Computed values

Task: estimate the r2SCAN result for SrMg5Sb4 (strontium magnesium antimonide) (space group #164).
Answer: mass per unit volume 4.087 g/cm³, mean nearest-neighbour distance 2.928 Å, a 4.646 Å, lattice parameter c 15.13 Å and average first-shell bond length around the Sb site 2.940 Å

Task: estimate the r2SCAN+SOC result for Hf3Sn intermetallic (space group #194).
Answer: cell volume per atom 21.4 Å³/atom

Q: What does HSE06 give for Zn4SSe2Te (space group #25) (remark: without LO-TO splitting)?
A: The top zone-centre optical mode is 288 cm⁻¹.

Q: What does PBEsol give for CsIBr2 (space group R-3m)?
A: The Debye temperature from elastic wave velocities is 106.2 K.

Task: estimate the SCAN result for KRb3Sr4Bi4 intermetallic (space group #107) (ε_biax = +2.4% in the (001) plane).
Answer: computed smallest valence-to-conduction band gap at the same k-point 1.032 eV

Task: estimate the r2SCAN result for MgZn3O4 (magnesium zinc oxide) (space group #139).
Answer: a 4.254 Å, lattice parameter c 8.538 Å, mass per unit volume 6.113 g/cm³ and mean nearest-neighbour distance 2.117 Å

Task: estimate the HSE06 result for CoRh2Au intermetallic (space group #119).
Answer: DOS within ~0.2 eV of EF 0.480 states/eV per atom, spin polarisation in the vicinity of the Fermi level -41.58 %, G_Hill 53.65 GPa, Young's modulus (Voigt–Reuss–Hill average) 145.7 GPa, C11 195.2 GPa and C12 174.0 GPa

Q: What does r2SCAN give for CaCo2Si2 (space group I4/mmm) (on the lattice of CaAg2Si2)?
A: The mean nearest-neighbour distance is 2.523 Å and the Co-site bond length averaged over the 4 nearest neighbours is 2.307 Å.

Task: estimate the PBEsol result for CaBi2O6 (calcium bismuth oxide) (space group #162) (ε_biax = +0.5% in the (0001) plane).
Answer: cell volume per atom 14.8 Å³/atom

Task: estimate the PET-OMAD-S (machine-learned potential) result for Ca2Mg3CdSb4 (space group Cm).
Answer: bulk modulus B 41 GPa

Q: What does PBEsol give for AuGeSb (space group #198) (cell parameters taken from AuSnSb) (remark: without LO-TO splitting)?
A: The top zone-centre optical mode is 161 cm⁻¹.

Task: estimate the PBEsol result for Ag3ZnIn2 (space group P4/mmm) (on the lattice of Mg3ZnIn2).
Answer: c-axis resistivity–mean free path product 10.66 10⁻¹⁶ Ω m²